Calculations on the etch step (*O)2(*SiF)SiF + HF(g) → (*O)2SiF2 + *SiHF (HF breaking the Si-Si dimer bond; O inserted in two of its back bonds) on (100) silicon with a 2×1 dimer reconstruction and every dimer atom singly F-terminated (1.18 nm² slab model) with transition-state theory on r2SCAN+rVV10 (remark: this method missed its lab check on barriers) yield a log10 of the elementary-step rate per free surface site in s⁻¹ from the gas at p = 1 Torr and T = 25 °C of -16.9, a log10 of the elementary-step rate per free surface site in s⁻¹ from the gas at p = 1 Torr and T = 250 °C of -8.4, a log10 of the elementary-step rate per free surface site in s⁻¹ from the gas at p = 1 Torr and T = 600 °C of -3.8, a log10 of the rate constant in s⁻¹ for reaction from the adsorbed state at 25 °C of -12.4, a log10 of the rate constant in s⁻¹ for reaction from the adsorbed state at 250 °C of -1.8 and a log10 of the rate constant in s⁻¹ for reaction from the adsorbed state at 600 °C of 3.9.
Calculations on the reaction SnH4(g) → SnH3* + H* (dissociative adsorption) at the two atoms of one dimer (bare Ge and bare Ge) on H-terminated Ge(001)-(2×1) except at the reaction site (lateral cell area of 2.56 nm²) with transition-state theory on RPBE//r2SCAN+rVV10 (remark: r2SCAN+rVV10 missed its lab check on barriers) yield a common logarithm of the barrier-crossing frequency per free site, in s⁻¹, from the gas at 1 Torr and 300 °C of 0.0, a common logarithm of the barrier-crossing frequency per free site, in s⁻¹, from the gas at 1 Torr and 400 °C of 0.4 and a common logarithm of the barrier-crossing frequency per free site, in s⁻¹, from the gas at 1 Torr and 500 °C of 0.7.
With transition-state theory on ωB97M-V//r2SCAN+rVV10, we obtain for the etch step (*CH2)(*O)2SiF + H(g) → (*O)2SiF• + *CH3 (H• breaking the Si-C back bond, from the C side; CH2 in place of one of the site's O neighbours) on α-cristobalite SiO2(101) with 4.9 single silanols per nm² (1.63 nm² cell) (remark: r2SCAN+rVV10 missed its lab check on barriers; semilocal DFT tends to lower or remove radicals' barriers) a log10 of the gas-surface reaction rate per open site in s⁻¹ at 1 Torr and 25 °C, gas phase as the initial state of -21.4, a log10 of the gas-surface reaction rate per open site in s⁻¹ at 1 Torr and 250 °C, gas phase as the initial state of -10.1 and a log10 of the gas-surface reaction rate per open site in s⁻¹ at 1 Torr and 600 °C, gas phase as the initial state of -4.0.
With transition-state theory on r2SCAN+rVV10, we obtain for the reaction Si3H8(g) → Si2H5* + SiH3* (dissociative adsorption) at neighbouring atoms of two dimers in one row (bare Ge and bare Ge) on otherwise H-covered Si(001)-2×1 (2.36 nm² cell) (remark: this method missed its lab check on barriers) a common logarithm of the barrier-crossing frequency per free site, in s⁻¹, from the gas at 1 Torr and 400 °C of 1.5, a common logarithm of the barrier-crossing frequency per free site, in s⁻¹, from the gas at 1 Torr and 600 °C of 1.2, a common logarithm of the barrier-crossing frequency per free site, in s⁻¹, from the gas at 1 Torr and 800 °C of 1.0, a common logarithm of the barrier-crossing frequency per free site, in s⁻¹, from the gas at 1 Torr and 1000 °C of 1.0, a log10 of the rate constant in s⁻¹ from the adsorbed state at 400 °C of 9.5 and a log10 of the rate constant in s⁻¹ from the adsorbed state at 600 °C of 9.9.
With transition-state theory on RPBE//r2SCAN+rVV10, we obtain for the reaction N-H* + SiH3(NMe2) → N-SiH3* + HNMe2 (first ligand exchange) on β-Si3N4(0001) surface with 6.0 NH2/nm² and 6.0 NH/nm² (lateral cell size 1.50 nm²) (remark: r2SCAN+rVV10 missed its lab check on barriers) a common logarithm of the reaction rate in s⁻¹ per open site under 1 Torr of reactant gas at 100 °C of -21.5, a common logarithm of the reaction rate in s⁻¹ per open site under 1 Torr of reactant gas at 200 °C of -16.9, a common logarithm of the reaction rate in s⁻¹ per open site under 1 Torr of reactant gas at 300 °C of -13.9 and a common logarithm of the reaction rate in s⁻¹ per open site under 1 Torr of reactant gas at 400 °C of -11.7.